Ag$_2$CaIn in No. 194, (10$\bar{1}$0) surface plane, thickness t = 4.1 Å by hybrid DFT (HSE06) (remark: doubtful: it includes the strain energy of another functional's geometry) => surface energy 0.88 J/m2
Sn$_3$SrTi in No. 194, (11$\bar{2}$0) surface plane, thickness t = 6.9 Å by r2SCAN+SOC (remark: doubtful: it includes the strain energy of another functional's geometry) => surface energy 0.97 J/m2
ScV$_2$ in No. 139, (110) surface plane, thickness t = 9.0 Å by MS1 (remark: doubtful: it includes the strain energy of another functional's geometry) => surface energy 2.07 J/m2
potassium hydrogen sulfide in No. 160, (11$\bar{2}$0) surface plane, thickness t = 7.4 Å by mBEEF => surface energy 0.26 J/m2
Ni$_4$Sc$_3$Y in No. 166, (10$\bar{1}$0) surface plane, thickness t = 3.8 Å by GAM (remark: doubtful: it includes the strain energy of another functional's geometry) => surface energy 1.74 J/m2
Pd$_3$Se in No. 63, (110) surface plane, thickness t = 4.5 Å by BLYP (remark: doubtful: it includes the strain energy of another functional's geometry) => surface energy 0.63 J/m2
AlN$_5$Sc$_2$Y$_2$ in No. 12, (110) surface plane, thickness t = 12.1 Å by WC (remark: doubtful: it includes the strain energy of another functional's geometry) => surface energy 2.36 J/m2
IrLa$_3$Pt$_2$ in No. 12, (100) surface plane, thickness t = 6.9 Å by PET-MAD-S 1.6 (machine-learned potential) => surface energy 1.09 J/m2
Ag$_3$AuPt$_2$ in No. 164, (0001) surface plane, thickness t = 21.2 Å by DFT-PBEsol => surface energy 1.15 J/m2
Au$_5$Ni in No. 12, (100) surface plane, thickness t = 4.4 Å by DFT-PBEsol (remark: doubtful: the cell's symmetry or starting geometry may have kept it from a lower structure) => surface energy 1.34 J/m2
Mo$_8$TaW$_2$ in No. 12, (001) surface plane, thickness t = 11.9 Å by PET-OMat-S (machine-learned potential) => surface energy 3.28 J/m2
SeSr$_3$Te$_2$ in No. 71, (001) surface plane, thickness t = 13.8 Å by optB88-vdW (remark: doubtful: it includes the strain energy of another functional's geometry) => surface energy 0.75 J/m2
alpha-yttrium dicarbide, (001) surface plane, thickness t = 9.2 Å by MACE-MPA-0 (machine-learned potential) => surface energy 1.48 J/m2
InNi$_2$Np$_2$ in No. 127, (100) surface plane, thickness t = 7.0 Å by HSEsol (remark: not the ground state; doubtful: it includes the strain energy of another functional's geometry) => surface energy 1.38 J/m2
rhodium(III) sulfide in No. 60, (010) surface plane, thickness t = 8.9 Å by hybrid DFT (HSE06) (remark: doubtful: it includes the strain energy of another functional's geometry) => surface energy 1.29 J/m2
As$_2$In$_3$Sb in No. 36, (110) surface plane, thickness t = 8.6 Å by HISS (remark: doubtful: it includes the strain energy of another functional's geometry) => surface energy 0.47 J/m2
Ag$_2$Cr$_2$S$_6$Si in No. 12, (010) surface plane, thickness t = 15.4 Å by r2SCAN+rVV10 (remark: not the ground state; doubtful: it includes the strain energy of another functional's geometry) => surface energy 0.90 J/m2
GaInTe$_3$ in No. 14, (001) surface plane, thickness t = 11.0 Å by MACE-MPA-0 (machine-learned potential) => surface energy 0.22 J/m2
La$_3$Pd in No. 62, (100) surface plane, thickness t = 7.2 Å by r2SCAN+SOC => surface energy 0.88 J/m2
Cl$_2$FrK in No. 166, (11$\bar{2}$0) surface plane, thickness t = 4.7 Å by DFT-PBEsol => surface energy 0.17 J/m2
Al$_2$O$_6$PbTi in No. 15, (001) surface plane, thickness t = 5.5 Å by r2SCAN+rVV10 => surface energy 0.94 J/m2
CCr$_2$Zn in No. 166, (11$\bar{2}$0) surface plane, thickness t = 8.4 Å by N12 (remark: doubtful: it includes the strain energy of another functional's geometry) => surface energy 3.10 J/m2
Sc2IrO6 in P42/mnm, (001) surface, 18.7 Å film by DFT (LDA) (remark: doubtful: it includes the strain energy of another functional's geometry) => surface energy 1.60 J/m2
WCoPt in Imm2, (110) surface, 10.9 Å film by DFT-PBEsol => surface energy 2.60 J/m2